compound  space group  system  functional  result
ordered CuCrP$_{0.5}$As$_{0.5}$  P4mm, #99  under +3.6% shear between [110] and [001]  PET-OMat-S (machine-learned potential)  strain energy E$_{s}$ 2.233 meV/atom; stress in shear 1.484 GPa
C15 HfNi2  Fd-3m  -  r2SCAN  lowest zone-centre optic mode frequency (negative when imaginary) 92.38 cm^-1